First-principles data

r2SCAN+U predicts that NiZnSrF6 (10-10) (#163) (terminated by Zn (out of ZnNi) over half a layer of F, half a layer of F, Ni (out of ZnNi) and Sr2F4) has an outward displacement of the outermost Zn atoms relative to the slab centre of -0.32 Å.
r2SCAN+rVV10 predicts that SnY2Te4 (100) (#12) (terminated by half a layer of Sn over Te) has an outward displacement of the outermost Sn atoms relative to the slab centre of -0.37 Å.
r2SCAN+rVV10 predicts that SnAl2Te (110) (#122) (terminated by SnAl2Te over SnAl2Te) has an outward displacement of the outermost Sn atoms relative to the slab centre of 0.51 Å and an outward displacement of the outermost Te atoms relative to the slab centre of 0.05 Å.
r2SCAN+rVV10 gives ZnLaSbS (10-11) (#166) (terminated by Zn over Sb and S) an outward displacement of the outermost Zn atoms relative to the slab centre of -2.23 Å.
r²SCAN gives the (001) surface of Cs2RbCo(CN)6 (P21/c) (ending in half a plane of Cs2N2 over C) an outward displacement of the outermost N atoms relative to the slab centre of 0.01 Å and an outward displacement of the outermost Cs atoms relative to the slab centre of -0.33 Å.
r²SCAN predicts that the (110) surface plane of PtGe2 (platinum digermanide) (#58) (terminated by Ge over Ge and 2 Pt) has an outward displacement of the outermost Ge atoms relative to the slab centre of -0.65 Å.
r²SCAN gives Nb6Mg3O11 (0001) (#164) (terminated by half a layer of Mg over Mg and 3 O) an outward displacement of the outermost Mg atoms relative to the slab centre of -0.06 Å.
r²SCAN predicts that beta-diboron trioxide (010) (#36) (terminated by O over B) has an outward displacement of the outermost O atoms relative to the slab centre of -0.04 Å.
r²SCAN predicts that SnPdLa (001) (#62) (terminated by La over PdSn) has an outward displacement of the outermost La atoms relative to the slab centre of -0.36 Å.
r²SCAN gives PdCoP (001) (#129) (terminated by Pd over P) an outward displacement of the outermost Pd atoms relative to the slab centre of -0.21 Å.
r²SCAN gives AgMg2Ca (100) (#63) (terminated by AgMg2Ca over AgMg2Ca) an outward displacement of the outermost Ca atoms relative to the slab centre of -0.07 Å, an outward displacement of the outermost Mg atoms relative to the slab centre of -0.07 Å and an outward displacement of the outermost Ag atoms relative to the slab centre of -0.10 Å.
r²SCAN gives InRhU (10-10) (#189) (terminated by half a layer of InRhU over In) an outward displacement of the outermost In atoms relative to the slab centre of -0.19 Å, an outward displacement of the outermost Rh atoms relative to the slab centre of -1.71 Å and an outward displacement of the outermost U atoms relative to the slab centre of -0.52 Å.
r²SCAN predicts that CoFe6Si (101) (#123) (terminated by half a layer of Fe over 2 Fe and CoSi) has an outward displacement of the outermost Fe atoms relative to the slab centre of -0.19 Å.
r²SCAN gives V3GeN (010) (#63) (terminated by Ge over 2 V) an outward displacement of the outermost Ge atoms relative to the slab centre of -0.02 Å.
r²SCAN gives Al3LaCaO7 (10-1) (#4) (terminated by O over CaAlO) an outward displacement of the outermost O atoms relative to the slab centre of -0.14 Å.
r²SCAN gives the (100) surface plane of CaC2O4 (calcium ethanedioate) (#53) (terminated by 2 O over C) an outward displacement of the outermost O atoms relative to the slab centre of -0.07 Å.
r2SCAN+U gives Fe2GeO5 (001) (#2) (terminated by 2 O over Fe and O) an outward displacement of the outermost O atoms relative to the slab centre of -0.01 Å.
r2SCAN+rVV10 predicts that Bi3AsSe3 (10-1) (#11) (terminated by half a layer of Bi over Se, half a layer of As, half a layer of Bi and Bi) has an outward displacement of the outermost Bi atoms relative to the slab centre of -0.28 Å.
r²SCAN predicts that alpha-zirconium (10-10) (terminated by Zr over Zr) has an outward displacement of the outermost Zr atoms relative to the slab centre of -0.12 Å.
r²SCAN predicts that Ga2Sr2S5 (010) (#61) (terminated by S over S and 2 Sr) has an outward displacement of the outermost S atoms relative to the slab centre of 0.11 Å.
r²SCAN predicts that UNiSe3 (101) (#62) (terminated by 2 Se over U) has an outward displacement of the outermost Se atoms relative to the slab centre of 0.03 Å.
r2SCAN+rVV10 predicts that AgNH3Br (010) (#11) (terminated by H over AgNHBr) has an outward displacement of the outermost H atoms relative to the slab centre of 0.16 Å.
r²SCAN predicts that the (10-11) surface of AgInMo2O8 (P-3m1) (ending in half a plane of Ag over O) has an outward displacement of the outermost Ag atoms relative to the slab centre of -0.52 Å.
r²SCAN predicts that the (10-10) surface of Hf2S (P-3m1) (ending in half a plane of S over Hf) has an outward displacement of the outermost S atoms relative to the slab centre of 0.13 Å.